We ran r²SCAN on La₂ZrPt₃Si₄ (space group P4̄m2, no. 115) and found that its absorptive part ε_2 of the interband dielectric function averaged from 800 to 2500 nm is 25.

We ran r²SCAN on GdScGe (space group I4/mmm, no. 139) and found that its absorptive part ε_2 of the interband dielectric function averaged from 800 to 2500 nm is 15.

We ran r²SCAN on MgHfAu₆ (space group C2/m, no. 12) and found that its absorptive part ε_2 of the interband dielectric function averaged from 800 to 2500 nm is 43.

When Ti₂CrIr₂AuAl₂ (space group P4̄m2, no. 115) is calculated with r²SCAN, the absorptive part ε_2 of the interband dielectric function averaged from 800 to 2500 nm is 30.

We ran r²SCAN on Sc₃Au₄Si₂ (space group C2/m, no. 12) and found that its absorptive part ε_2 of the interband dielectric function averaged from 800 to 2500 nm is 36.

When Ba₂Cu₃Si₅ (space group Ibam, no. 72) is calculated with r²SCAN, the absorptive part ε_2 of the interband dielectric function averaged from 800 to 2500 nm is 36.

When V2W2Cr (space group C2/m) is calculated with r²SCAN, the absorptive part ε_2 of the interband dielectric function averaged from 800 to 2500 nm is 49.

When PtCu2Au6 (space group C2/m) is calculated with r²SCAN, the absorptive part ε_2 of the interband dielectric function averaged from 800 to 2500 nm is 20.